DFT results

* cubic Ir (space group #225), freestanding 1.09 nm (110) film, 8 monolayers, 300 K, transport along [001]: RPBE on rescaled r2SCAN geometries (remark: not checked against measurements; a lower magnetic state may have been missed; functionals differ widely on its moments) ballistic conductance per width 19.6 G₀/nm, ballistic conductance per cross-sectional area 1.38 ×10¹⁵ S/m², ratio to the bulk's ballistic conductance per area 0.688, ratio to the bulk's conductivity (at the same constant relaxation time) 0.385
* cubic Rh (space group #225), freestanding 0.67 nm (110) film, thickness: 5 atomic layers, top-side adsorbate: ordered O at 9.8 atoms/nm², temperature: 300 K, transport direction: [001]: r2SCAN (remark: not checked against measurements; magnetic here, unlike the bulk, perhaps spuriously; functionals differ widely on its moments) ballistic conductance per width 6.82 G₀/nm, ballistic conductance per cross-sectional area 0.785 ×10¹⁵ S/m², ratio to the bulk's ballistic conductance per area 0.330, ratio to the bulk's conductivity (at the same constant relaxation time) 0.117, share of the ballistic conductance in the majority spin channel 49 %, ratio to the clean film's ballistic conductance (along the same crystal direction) 0.505
* RuAl (space group Pm-3m), free-standing 1.12 nm thick (111) film, 13 atomic layers, both faces Al-terminated, 300 K, current along [10-1]: PBEsol + non-self-consistent spin-orbit coupling on rescaled r2SCAN geometries (remark: not checked against measurements) ballistic conductance per width 10.7 G₀/nm, ballistic conductance per cross-sectional area 0.740 ×10¹⁵ S/m², ratio to the bulk's ballistic conductance per area 0.554, ratio to the bulk's conductivity (at the same constant relaxation time) 0.220
* orthorhombic NiSi (space group #62), freestanding 1.34 nm (010) film, 8 monolayers, 300 K, transport along [001]: PBEsol on rescaled r2SCAN geometries (remark: not checked against measurements) ballistic conductance per width (Fermi level shifted by -0.2 eV) 6.67 G₀/nm, ballistic conductance per width (Fermi level shifted by -0.1 eV) 8.19 G₀/nm, ballistic conductance per width (Fermi level shifted by +0.1 eV) 7.90 G₀/nm, ballistic conductance per width (Fermi level shifted by +0.2 eV) 7.86 G₀/nm